Simulation summary

r2SCAN+rVV10 predicts that monoclinic (P21/c) HfO2 with N on 3.12% of the anion sites and F on 3.12% of the anion sites (stress-free, Hf32O60N2F2 cell) (remark: not checked against measurements) has a one third of the trace of the optical dielectric tensor of 4.60.
r2SCAN+rVV10 predicts that tetragonal (P42/nmc) HfO2 with Ca on 3.12% of the cation sites and compensating vacancies on 1.56% of the O sites (clamped to the polar phase's (001) plane at -3% biaxial strain, in its own lowest orientation, one quasi-random Hf31CaO63 cell) (remark: not checked against measurements) has a one third of the trace of the optical dielectric tensor of 4.71.